Computed values

crystal  symmetry  case  theory  remark  result
an isolated pair of neutral P and Ir atoms  -  lowest electronic state found, the interaction energy over the bare nuclei's repulsion  scalar-relativistic r2SCAN  not checked against measurements  Coulomb screening function at an internuclear distance of 0.6 Å 0.0323; Coulomb screening function at an internuclear distance of 0.7 Å 0.0222; Coulomb screening function at an internuclear distance of 0.8 Å 0.0155
amorphous SiOₓ with x = 1.5 (modelled as Si44O66)  -  reaction Si-Si + NH3 → Si-NH2 + H-Si of one molecule with one Si-Si bond, at one 2.42 Å bond picked for a low transition state, with the attacked Si bonded to 2 O and 2 Si, and the leaving Si to 2 O and 2 Si at angles of 101°, 105° and 125° to the bond, at the transition state  r2SCAN+rVV10  the glass is a bond-switching model; the search may have missed a lower form  atoms-in-molecules (AIM) charge on the Si undergoing attack 2.05 e; AIM charge on the departing silicon atom 1.47 e; partial charge (Bader) on the molecule's N -1.50 e; Bader charge on the transferred H atom 0.42 e
Ru (ruthenium)  P63/mmc, No. 194  brittle cleavage parallel to the (10-11) crystallographic plane, cleaved between atomic layers spaced 1.71 Å apart  PBEsol on rescaled r2SCAN geometries  not checked against measurements  relaxed work of separation W_sep in the 1×1 surface cell (both surfaces combined) 6.73 J m-2; unrelaxed cleavage energy (total for both faces) 6.96 J m-2; σ_max of the rigid traction–separation curve (estimated at the r²SCAN peak position) 48.4 GPa
GaP (gallium phosphide)  -  N on the P site, N_defect = 1E+20 cm-3, zero defect charge  r2SCAN + T-matrix and Boltzmann transport  this method missed its lab check  average mass-only phonon-defect scattering rate at 0.5 THz 0.00053 ns⁻¹; average mass-only phonon-defect scattering rate at 1 THz 0.0089 ns⁻¹; average mass-only phonon-defect scattering rate at 1.5 THz 0.050 ns⁻¹; average mass-only phonon-defect scattering rate at 2 THz 0.19 ns⁻¹; average mass-only phonon-defect scattering rate at 3 THz 1.8 ns⁻¹
otherwise H-covered Si(001)-2×1  -  reaction SiH3Cl(g) → SiH2Cl* + H* (dissociative adsorption; SiH2Cl goes to the Ge atom and H to the Si atom) at the two atoms of one dimer (bare Si and bare Ge), 2.36 nm² cell  ωB97M-V//r2SCAN+rVV10 with a CCSD(T) cluster correction  r2SCAN+rVV10 missed its lab check on barriers  activation energy from the adsorbed state 0.25 eV; relative energy of the transition state (zero = separated reactants) -0.16 eV; reverse barrier height Eb,rev 2.10 eV
gas-phase ligand exchange MoH2Cp2 + AlCl3 → MoH2CpCl + AlCpCl2  -  -  ωB97M-V//ωB97X-D3(BJ)  not checked against measurements  enthalpy change at 298 K from the separated reactants to the singlet activated complex of step 2 of 2 95.6 kJ/mol
the gas-phase dissociative ionization e⁻ + TiF(NH3) → Ti(NH3) + F⁺ + 2 e⁻  -  -  B2GP-PLYP-D3(BJ)//ωB97X-D3(BJ)  not checked against measurements; a ground state's spin is unsure  thermodynamic energy threshold E_thr at 0 K 23.41 eV
ionization of neutral MoO2(H3SiO4)(OH)(H2O)2 in water yielding the MoO3(H3SiO4)⁻ anion, H⁺ and 2 H2O  -  ligand, in any protonation state: silicate  LC-ωPBE-D3(BJ)/SMD//B3LYP-D4 with no outer waters and a literature proton hydration energy  the same calculation in ωB97M-V/SMD missed its lab check; the method's mean absolute error on like measurements is 4.1 log units  pK_a at 25 °C -2.4
an isolated pair of neutral Nb and Ru atoms  -  lowest electronic state found, relative to the separate atoms  scalar-relativistic Hartree-Fock  not checked against measurements  energy relative to the separated atoms at R = 1.3 Å 39.05 eV; energy relative to the separated atoms at R = 1.4 Å 23.06 eV; energy relative to the separated atoms at R = 1.5 Å 13.38 eV; energy relative to the separated atoms at R = 1.6 Å 7.896 eV; energy relative to the separated atoms at R = 1.8 Å 3.002 eV; energy relative to the separated atoms at R = 2 Å 1.208 eV
the gas-phase dissociation Ir(cod)⁻ → Ir⁻ + cod  -  cod: 1,5-cyclooctadiene  ωB97M-V//ωB97X-D3(BJ)  not checked against measurements; far from the other functionals  ΔE_diss(0 K) 1.97 eV
molybdenum (110) surface with an ordered (2×1) oxygen adlayer in three-fold hollows at half-monolayer coverage  -  reaction BuSH → SBu* + H* (by S-H scission, with the H going to the surface's O; BuSH = butanethiol), lateral cell area 1.12 nm², under 10 Pa of gas  transition-state theory on optB88-vdW//r2SCAN+rVV10  r2SCAN+rVV10 missed its lab check on sticking probabilities  log10(k/s⁻¹) from the adsorbed state at 250 °C 10.4
hydrogenated amorphous carbon (a-C:H) with 36% H (modelled as C96H54)  -  reaction C=C + H2O → C(OH)-CH of one molecule with one C=C bond, at one 1.37 Å bond picked for a low product, with the attacked C bonded to 1 H and 2 C, and the double bond's other C to 3 C at angles of 108° and 127° to the bond, at the transition state  r2SCAN+rVV10  the glass is a bond-switching model  atoms-in-molecules (AIM) charge on the C undergoing attack 0.27 e; Bader charge of the double bond's other C -0.21 e; partial charge (Bader) on the molecule's O -1.14 e; Bader charge on the transferred H atom 0.59 e
an isolated pair of neutral F and Br atoms  -  lowest electronic state found, positive if the Br end is positive  scalar-relativistic r2SCAN  -  dipole moment μ at an interatomic distance of 0.15 Å 0.18 D; dipole moment μ at an interatomic distance of 0.2 Å -0.13 D; dipole moment μ at an interatomic distance of 0.25 Å -4.26 D; dipole moment μ at an interatomic distance of 0.3 Å -3.17 D; dipole moment μ at an interatomic distance of 0.35 Å -1.84 D; dipole moment μ at an interatomic distance of 0.4 Å -0.62 D
monoclinic hafnium oxide  P21/c, No. 14  N at an interstitial site, q = 0, 3-coordinate O site, point group C1  DFT (r2SCAN)  -  N–O bond length at the defect 1.403 Å; net spin magnetic moment 1 μ_B
cadmium–indium neutral-atom pair in isolation  -  lowest-lying state found, measured from the free-atom dissociation limit  scalar-relativistic MP2  not checked against measurements  energy relative to the separated atoms at R = 2.8 Å -0.059 eV
gaseous Ir(OH)2  -  name: dihydroxoiridium  ωB97M-V//ωB97X-D3(BJ)  -  Ir(5d) character of the attached electron's orbital at the anion's equilibrium geometry 99 %; r_rms (added-electron orbital, anion at its optimized geometry) 1.1 Å
unsupported (001) thin film of brookite-phase TiO2 with 6 cation layers  -  ε∥ = -2% (biaxial), both faces clean, (hkl) in the 9.2 × 5.4 × 5.1 Å setting  r2SCAN on r2SCAN+rVV10 geometries  not checked against measurements  surface energy σ (mean of both faces, relative to the equally strained crystal) 1.16 J m-2; vacuum-level difference ΔE_vac between the two sides (absolute value) 0.00 eV
Hf0.5Zr0.5O2 in the polar orthorhombic Pca2_1 structure with La replacing 3.12% and Y replacing 3.12% of the cations, charge-balanced by vacancies on 1.56% of the O sites  -  fully relaxed at zero stress, one Hf15Zr15LaYO63 special quasirandom structure, uniform switching path that exchanges the polar and spacer layers  DFT (LDA)  not checked against measurements  energy offset of the reversed-polarization state from the starting state, without dopant migration 19.3 meV per formula unit; ½ΔP on switching, c-axis component 50.5 μC/cm²
loss of H⁻ from GaH(AsH3) on gas-phase electron attachment to leave neutral Ga(AsH3)  -  -  PBE0-D3(BJ)//ωB97X-D3(BJ)  not checked against measurements  thermodynamic energy threshold E_thr at 0 K 2.10 eV
hydroxylated m-ZrO2(-111) with 4.5 × 10¹⁴ bridging OH/cm²  -  reaction O-H* + Ru(EtCp)2 → O-Ru(EtCp)* + EtCpH (Ru(EtCp)2 = bis(ethylcyclopentadienyl)ruthenium) at a full inhibitor layer of butanethiol (bound by BuSH + OH* → C4H9S* + H2O; 3.0 per nm²), less one molecule per cell,, lateral cell area 1.33 nm², under 10 Pa of gas  transition-state theory on optB88-vdW//r2SCAN+rVV10  not checked against measurements; from a constrained structure, not a true saddle; other bonds change too; with estimated vibrations  log10 of the reverse rate constant in s⁻¹ at 250 °C 10.3
gas-phase reaction Zn(C2H5)Br → Zn(C2H5) + Br  -  -  a collision-limit estimate on ωB97M-V//PBE0-D3(BJ) with Lindemann falloff  not checked against measurements  log10(k_max / s⁻¹) at 300 °C in 100 Pa N2, with k_max an upper bound on the rate constant -18.7
α-Ta5Si3  I4/mcm  r2SCAN structure  LAK  -  areal ballistic conductance for transport normal to the (001) plane 0.442 ×10¹⁵ S/m²; areal ballistic conductance for transport normal to the (100) plane 0.425 ×10¹⁵ S/m²; areal ballistic conductance for transport normal to the (110) plane 0.433 ×10¹⁵ S/m²; areal ballistic conductance for transport normal to the (101) plane 0.433 ×10¹⁵ S/m²; areal ballistic conductance for transport normal to the (111) plane 0.437 ×10¹⁵ S/m²
O vacancy filled by one H in amorphous In-Ga-Zn oxide, In:Ga:Zn atomic ratio 1:4:1  -  H bound to Ga/Zn at 1.57/1.66 Å, q = 0, no O closer to H than the one at 2.24 Å  DFT (r2SCAN)  a learned potential made the glass  Bader charge on H -0.44 e
adsorbate-free Si(001)-(2×1)  -  reaction AsH3(g) → AsH2* + H* (dissociative adsorption; AsH2 goes to the Si atom and H to the Sn atom) at the two atoms of one dimer (bare Si and bare Sn), 2.36 nm² slab cell  r2SCAN+rVV10  this method missed its lab check on barriers; a lower path may exist  activation energy from the adsorbed state 0.92 eV; relative energy of the transition state (zero = separated reactants) -0.23 eV; reverse barrier height Eb,rev 1.49 eV